First-principles data

formula, case, functional, remark, mean static k value at fixed strain, clamped static ε⊥ with the long axis and the twofold axis in-plane, mean optical dielectric constant, minimum principal value of the static relative permittivity tensor at fixed strain, middle eigenvalue of the static dielectric tensor at fixed strain, highest principal static relative permittivity at constant strain
monoclinic (P21/c) ZrO2 with Y on 6.25% of the cation sites and Ta on 6.25% of the cation sites, "clamped to the polar phase's (001) plane at +2% biaxial strain, in its own lowest orientation, one quasi-random Zr28Y2Ta2O64 cell", r2SCAN meta-GGA, not checked against measurements, 20.5, 23.3, 4.82, 17.0, 21.0, 23.4